DFT results

Within SevenNet-l3i5 (machine-learned potential), gadolinium niobate [#141] is found to have a lowest optical phonon at the zone centre (negative if imaginary) of 76.30 cm⁻¹.
Within r²SCAN, TiMo3Si2C6 [#156] (uniaxial strain ε = +1.5% along [0001]) (remark: without LO-TO splitting) is found to have a top optical phonon of 748 cm⁻¹.